First-principles data

* Mg3CdCu8 (P-4m2): MACE-MPA-0 (machine-learned potential) bulk modulus B0 88 GPa